Sc2FeRu4RhB2 (P4/mbm) was studied in r2SCAN + spin-orbit coupling, where its iron orbital moment m_orb for S ∥ a equals 0.056 Bohr magnetons.
Within r2SCAN + spin-orbit coupling, ScFeNi2C (P4/mmm) is found to have an orbital contribution to the Sc magnetic moment with spins oriented along the c axis of -0.003 Bohr magnetons, a scandium orbital moment m_orb for S ∥ a of -0.001 Bohr magnetons and an iron orbital moment m_orb for S ∥ a of 0.019 Bohr magnetons.
Within r2SCAN + spin-orbit coupling, Al9 Fe2 Mg1 (No. 191) is found to have an orbital contribution to the Fe magnetic moment with spins oriented along the c axis of 0.019 Bohr magnetons and an iron orbital moment m_orb for S ∥ a of 0.021 Bohr magnetons.
Pd1 Pt9 Ru2 (No. 123) was studied in r2SCAN + spin-orbit coupling, where its ruthenium orbital moment m_orb for S ∥ a equals 0.097 Bohr magnetons and its orbital contribution to the Ru magnetic moment with spins oriented along the c axis equals 0.094 Bohr magnetons.
Within r2SCAN + spin-orbit coupling, Ni2 Pd1 (No. 139) is found to have an orbital contribution to the Pd magnetic moment with spins oriented along the c axis of 0.026 Bohr magnetons.
Fe2 O12 P3 Sn1 (No. 167) was studied in r2SCAN + spin-orbit coupling, where its orbital contribution to the Fe magnetic moment with spins oriented along the c axis equals 0.015 Bohr magnetons and its iron orbital moment m_orb for S ∥ a equals 0.017 Bohr magnetons.
Al3 Fe3 Mn2 (No. 71) was studied in r2SCAN + spin-orbit coupling, where its local orbital moment on Mn with [1 0 0.39] as the spin quantisation axis equals 0.010 Bohr magnetons and its orbital moment μ_L of Mn for b-axis magnetisation equals 0.010 Bohr magnetons.
Within r2SCAN + spin-orbit coupling, Co4 Ga3 Mn1 (No. 47) is found to have a manganese orbital moment m_orb for S ∥ a of 0.018 Bohr magnetons and an orbital moment μ_L of Mn for b-axis magnetisation of 0.016 Bohr magnetons.
Within r2SCAN + spin-orbit coupling, F6 Mn1 W1 (No. 148) is found to have an orbital contribution to the Mn magnetic moment with spins oriented along the c axis of 0.008 Bohr magnetons and an orbital contribution to the W magnetic moment with spins oriented along the c axis of -0.229 Bohr magnetons.
Fe2 Mn1 Ti1 (No. 123) was studied in r2SCAN + spin-orbit coupling, where its orbital contribution to the Mn magnetic moment with spins oriented along the c axis equals 0.007 Bohr magnetons, its orbital contribution to the Fe magnetic moment with spins oriented along the c axis equals 0.054 Bohr magnetons, its titanium orbital moment m_orb for S ∥ a equals -0.017 Bohr magnetons, its manganese orbital moment m_orb for S ∥ a equals 0.006 Bohr magnetons and its iron orbital moment m_orb for S ∥ a equals 0.048 Bohr magnetons.
In2 Mn1 O6 Zn1 (No. 146) was studied in r2SCAN + spin-orbit coupling, where its orbital contribution to the Mn magnetic moment with spins oriented along the c axis equals -0.015 Bohr magnetons and its manganese orbital moment m_orb for S ∥ a equals -0.015 Bohr magnetons.
Fe1 La1 P2 (No. 129) was studied in r2SCAN + spin-orbit coupling, where its Fe orbital magnetic moment (spin quantization axis along [1 1̄ 0]) equals 0.079 Bohr magnetons and its Fe orbital magnetic moment (spin quantization axis along [110]) equals 0.065 Bohr magnetons.